Calculated properties

1. Mg2NiRhSb2 in P-4m2: r2SCAN density ρ 6.58 g/cm3, energy relative to the most stable decomposition products 19 meV atom⁻¹, cohesive energy (E$_{coh}$) 3.60 eV per atom, electronic DOS g(E$_F$) 0.53 per eV per atom
2. B6O3N4 in P63/m: r2SCAN shear modulus of elasticity 69 GPa, Young's modulus E 168 GPa